{"compound": "SiCl₃I adsorbate on the Si termination of hexagonal MoSi₂(10-11)", "method": "detailed balance with unit sticking on r2SCAN+rVV10//rev-vdW-DF2", "remark": "the same calculation in rev-vdW-DF2 missed its lab check on binding energies", "log10 of the desorption rate constant in s⁻¹ at 200 °C": 11.5, "log10 of the desorption rate constant in s⁻¹ at 300 °C": 12.3, "log10 of the desorption rate constant in s⁻¹ at 400 °C": 12.9}